First-principles data

compound & case & theory & remark & ¹¹⁵In quadrupolar coupling constant C_Q [MHz] & quadrupolar asymmetry \\
\hline
low-density a-InGaZnO$_4$ model with ρ = 5.53 g·cm⁻³ & In atom (bonded to 6 O; to 5 O without the defect; 2.60 Å from the defect) at interstitial H (charge +1; as a hydroxyl; nearest metals In at 2.6 Å, In at 2.7 Å, Zn at 2.8 Å, Zn at 3.0 Å and In at 3.1 Å) & DFT (r2SCAN) & such values missed their lab check, which had only other elements; a learned potential made the glass & -153 & 0.59 \\